Calculated properties

Formula	System	Theory	Remark	Result
Cl/Si(100)-(2×1) with Cl-Si-Si-Cl dimers	etch step Cl2(g) → Cl (held as an anion, near the surface but with no covalent bond to it) + Cl (on the site's own Si and its neighbour Si), with the surface's Si-Si parted (the first reaction of Cl2 near the Si-Ge back bond of (*Ge)(*Si)(*SiCl)SiCl; Ge in place of one of the site's Si neighbours), simulation cell of 1.18 nm²	HSE06-D3(BJ)//r²SCAN+rVV10 with a ωB97M-V cluster correction	r2SCAN+rVV10 missed its lab check on barriers; another bond may react more easily	energy barrier from the adsorbed reactants to the transition state 1.03 eV; ETS (relative to separated reactants) 0.87 eV; activation energy of the reverse reaction 0.77 eV; ΔE‡_overall (maximum of Ej − Ei with state j after state i) 1.03 eV
Ge(100)-(2×1), with one H on each dimer atom	etch step (*Ge)2(*GeH)GeF + HCl(g) → (*Ge)2GeClF + *GeH2 (HCl breaking the Ge-Ge dimer bond), 1.28 nm² cell	r²SCAN+rVV10	this method missed its lab check on barriers	energy barrier from the adsorbed reactants to the transition state 1.47 eV